First-principles data

Compound, System, Method, Remark, Result
Al in place of one Si atom 3.1 Å below the Si-terminated C54-TiSi2(111) surface, axes a < b < c, rev-vdW-DF2, the clean surface is partly reconstructed, height h of Al above the top atoms of the bare surface -3.09 angstrom; Δr(Al) relative to the lattice site 0.03 angstrom; Al–Si nearest-neighbour distance 2.56 angstrom; Al–Ti nearest-neighbour distance 2.63 angstrom; Al Bader charge 0.89 e; largest shift in a host atom's position 0.11 angstrom
one aluminum atom replacing a host atom in the outermost atomic plane of the stepped (321) face of molybdenum, -, rev-vdW-DF2, -, height h of Al above the top atoms of the bare surface 0.13 angstrom; Δr(Al) relative to the lattice site 0.14 angstrom; Al–Mo nearest-neighbour distance 2.71 angstrom; Al Bader charge 0.51 e; largest shift in a host atom's position 0.08 angstrom
Al substituting for one Si atom in the top layer of the Co/Si-terminated CoSi(100) surface, -, rev-vdW-DF2, -, height h of Al above the top atoms of the bare surface 0.14 angstrom; Δr(Al) relative to the lattice site 0.14 angstrom; Al–Co nearest-neighbour distance 2.42 angstrom; Al–Si nearest-neighbour distance 2.65 angstrom; Al Bader charge 1.48 e; largest shift in a host atom's position 0.09 angstrom
Al substituting for one Pt atom at a depth of 1.0 Å in Si-terminated PtSi(011), "Al relaxes to an off-site position, axes chosen so that b < a < c", rev-vdW-DF2, -, height h of Al above the top atoms of the bare surface -0.14 angstrom; Δr(Al) relative to the lattice site 1.01 angstrom; Al–Pt nearest-neighbour distance 2.55 angstrom; Al–Si nearest-neighbour distance 2.55 angstrom; Al Bader charge 1.49 e; largest shift in a host atom's position 0.38 angstrom